{"formula": "YAP (yttrium orthoaluminate)", "xc": "MACE-MPA-0 (machine-learned potential)", "energy relative to the R32 structure [meV/atom]": -220.9}
{"formula": "zinc metastannate", "sg": "R3c", "xc": "MACE-MPA-0 (machine-learned potential)", "energy relative to the R32 structure [meV/atom]": -18.05}
{"formula": "VAlO3", "sg": "Pnma", "xc": "MACE-MPA-0 (machine-learned potential)", "remark": "doubtful: it relaxed to a cell whose proportions differ from the given one's by over 8%", "energy relative to the R32 structure [meV/atom]": 60.56}
{"formula": "KBe2BO3F2", "sg": "R32", "case": "C2 starting geometry", "xc": "SevenNet-0 (machine-learned potential)", "energy relative to the R32 structure [meV/atom]": 0.030}